Computed values

Mo(110) (clean surface), reaction HfCp2Me2 → Hf(C5H5)2Me* + Me* (HfCp2Me2 = bis(cyclopentadienyl)dimethylhafnium), surface cell area 1.12 nm² by RPBE//r²SCAN+rVV10 (remark: r2SCAN+rVV10 missed its lab check on barriers; a higher saddle may lie on the way; a lower path may exist; other bonds change too) -> ΔE‡ relative to the separated reactants 0.73 eV, largest E_a from a path minimum 0.22 eV